First-principles data

- Ba2ZrPbO6 (P4/mmm): MACE-MPA-0 (machine-learned potential) volume 16 Å^3/atom
- In4ISe2S (Cm, no. 8), at 4 GPa: rev-vdW-DF2 density of states within about 0.2 eV of the Fermi energy 0.389 states/eV per atom